## SnTe3 (space group P4/mmm), (111) surface
r2SCAN+rVV10 results
surface energy: 0.35 J m⁻²